{"formula": "substitutional V on the Ru site in amorphous Ru50Zr50", "case": "site average", "xc": "DFT-r2SCAN", "remark": "this method missed its lab check; a learned potential made the glass; some hops end in hardly any well; some hops differ from the host atom's; sites were chosen for an easy hop of the host's atom", "Ea(vacancy hop) − Ea(Ru self-hop), from barrier difference minus vacancy binding [eV]": 0.37}
{"formula": "P on Ru's site in amorphous Ru80P20", "case": "mean over sites", "xc": "DFT-r2SCAN", "remark": "this method missed its lab check; a learned potential made the glass; some hops differ from the host atom's; sites were chosen for an easy hop of the host's atom", "Ea(vacancy hop) − Ea(Ru self-hop), from barrier difference minus vacancy binding [eV]": -0.22}